Crystal, Symmetry, Case, Method, Result
HgZn4Te5, P3m1, -, r²SCAN, lowest optical phonon at the zone centre (negative if imaginary) 14.58 cm⁻¹
trigonal Ga2InN2As, P3m1, -, r²SCAN, lowest optical phonon at the zone centre (negative if imaginary) 60.65 cm⁻¹
rhombohedral Pt3RhCa2, R-3m, +2.25% shear strain between [1-100] and [0001], PET-OMat-S (machine-learned potential), lowest optical phonon at the zone centre (negative if imaginary) 77.73 cm⁻¹
rhombohedral Zr2FeLiO6, R3, -, Hartree-Fock, lowest optical phonon at the zone centre (negative if imaginary) 159.2 cm⁻¹
rhombohedral AgCaSeCl, R-3m, -, r²SCAN+D3(BJ), lowest optical phonon at the zone centre (negative if imaginary) 49.93 cm⁻¹
orthorhombic Zr3P2O3, Cmcm, -, PBEsol, lowest optical phonon at the zone centre (negative if imaginary) -249.7 cm⁻¹
NbW6, R-3m, -, GFN1-xTB (tight binding), lowest optical phonon at the zone centre (negative if imaginary) 123.7 cm⁻¹
rhombohedral Cd3HgS2Se2, R3m, -, r²SCAN, lowest optical phonon at the zone centre (negative if imaginary) 21.00 cm⁻¹
monoclinic RbCl2, C2/m, -, PBEsol, lowest optical phonon at the zone centre (negative if imaginary) 29.22 cm⁻¹
tetragonal Mo2Ta5, I4/mmm, -, PET-OMAD-S (machine-learned potential), lowest optical phonon at the zone centre (negative if imaginary) 51.89 cm⁻¹
tetragonal GaAsSe4, P-42c, -, PET-OMat-S+D3(BJ) (machine-learned potential), lowest optical phonon at the zone centre (negative if imaginary) 42.75 cm⁻¹
cubic AlCuNiTi, F-43m, +1% biaxial strain in the (001) plane, r²SCAN, lowest optical phonon at the zone centre (negative if imaginary) 129.3 cm⁻¹
tetragonal Al2AuCuS4, I-4, -, PBEsol, lowest optical phonon at the zone centre (negative if imaginary) 23.34 cm⁻¹
BSe, R-3m, +1.6% biaxial strain in the (0001) plane, r²SCAN+D3(BJ), lowest optical phonon at the zone centre (negative if imaginary) 131.5 cm⁻¹; mean lattice thermal conductivity at 300 K 64.25 W/(m K); lattice thermal conductivity across the c axis at 300 K 94.76 W/(m K); mean lattice thermal conductivity at 300 K with a single isotope of each element 127.7 W/(m K)
orthorhombic AlWO4, Cmmm, +2% biaxial strain in the (001) plane, LDA, lowest optical phonon at the zone centre (negative if imaginary) 154.5 cm⁻¹
2H-cuprous aluminate, -, -, HSEsol, lowest optical phonon at the zone centre (negative if imaginary) 71.57 cm⁻¹